{"formula": "Ba₄BO₇", "sg": "P1, no. 1", "case": "middle pair", "xc": "DFT-r2SCAN", "closest separation of the B atom pair [Å]": 3.404}